Simulation summary

With MGGAC, we obtain for H2GaBr5 [P1] an electron effective mass of 1.12 m_e.
Calculations on monoclinic Ag2CdSe2SiTe2 [C2] with HISS+SOC yield an electron effective mass of 0.14 m_e.
Calculations on tetragonal GeLi2N2 [I4/mmm] with GGA-PBEsol yield an electron effective mass of 0.42 m_e.
Calculations on trigonal HfS3SeTi [P3m1] with MGGAC yield an electron effective mass of 0.84 m_e.
Calculations on monoclinic Cd2HgTe4Zn [Cm] with WC yield an electron effective mass of 0.03 m_e.
With GGA-PBEsol, we obtain for rhombohedral AgH3N3C3O3Cl [R3m] (remark: doubtful) an electron effective mass of 3.32 m_e.
Calculations on orthorhombic HKO2Si [Cmcm] with GGA-PBEsol yield an electron effective mass of 0.93 m_e.
Calculations on Mg2GeS4 [Fd-3m] with r²SCAN yield an electron effective mass of 0.16 m_e.
With GGA-PBEsol, we obtain for rhombohedral ClF6Na [R-3] (remark: doubtful) an electron effective mass of 1.86 m_e.
Calculations on cubic H6KMgRh [F-43m] with r²SCAN yield an electron effective mass of 0.54 m_e.
Calculations on tetragonal rubidium hexachlorotellurate [I4/m] with GGA-PBEsol yield an electron effective mass of 0.62 m_e.
With HISS+SOC, we obtain for AgAuGa2Se4 [I-4] an electron effective mass of 0.10 m_e.
Calculations on CdHgBe4S6 [P3m1] with DFT-LDA yield an electron effective mass of 0.33 m_e.
Calculations on Cd4S2SeTe [I-42m] with PBEsol+D3(BJ) yield an electron effective mass of 0.07 m_e.
With GGA-PBEsol, we obtain for orthorhombic Au2Se3Si [Cmc21] an electron effective mass of 0.31 m_e.
Calculations on tetragonal Ba5Bi2O2 [P4/mmm] with WC (remark: doubtful: the gap is so narrow that the bands may be inverted) yield an electron effective mass of 0.14 m_e.
Calculations on tetragonal aluminum niobate [I-4m2] with SCAN (remark: doubtful) yield an electron effective mass of 0.57 m_e.
With WC, we obtain for monoclinic F4SbTl [C2] (remark: doubtful: it relaxed to a cell whose proportions differ from the given one's by over 8%) an electron effective mass of 0.85 m_e.
Calculations on tetragonal Ag2BeBr4 [I-42m] with GFN1-xTB (tight binding) yield an electron effective mass of 0.58 m_e.
With HSE, we obtain for trigonal BaBiO6Sb [P312] an electron effective mass of 0.48 m_e.
Calculations on LiLaS2 [R3m] with GGA-PBEsol yield an electron effective mass of 0.93 m_e.
With DFT-LDA, we obtain for rhombohedral Pb4S3Se [R3m] an electron effective mass of 0.64 m_e.
Calculations on cubic BiLi12Sb3 [Pm-3m] with r²SCAN yield an electron effective mass of 0.32 m_e.
Calculations on trigonal CsF6LiZr [P312] with HSE yield an electron effective mass of 0.62 m_e.